Calculated properties

rearranged form of bare monoclinic HfO2(001), then modified (O replaced by 2 Cl: 2.8 per nm²), recoil ejection of HfCl from the surface, kick along the outward normal to the group HfCl as a whole with ligands that it shared with its neighbours, which has 5 Hf-O, 1 Hf-Cl and 1 Cl-Hf bonds to the surface and whose Hf lies 3.62 Å below the highest atom, 1.06 nm² cell at 0 K, one trajectory after a recoil of 25.31 eV
functional: r2SCAN molecular dynamics
HfClO2 desorption angle, measured from the normal as it comes clear: 26 °
E_∥ of HfClO2 as it clears the surface: 0.88 eV
internal (rotational + vibrational) kinetic energy of the ejected HfClO2 as it comes clear: 1.38 eV
E_k(slab) when the HfClO2 gets clear of the surface: 3.16 eV
largest slab-atom displacement at the moment the ejected HfClO2 comes clear: 1.66 angstrom